{"formula": "bare MgO(100)", "case": "reaction Mg* + SiF4(g) → [1 Si in Mg's place, with 2 F adsorbed]* + MgF2(g) at a top Mg atom (originally bonded to 5 O), 1.41 nm² cell", "xc": "HSE06-D3(BJ)//r²SCAN+rVV10", "remark": "not checked against measurements", "ΔE_rxn of the conversion [eV]": 2.48}